When Cu12In3Sn [P4/mmm, #123] is calculated with r²SCAN+rVV10, the formation energy is 0.0 eV per atom.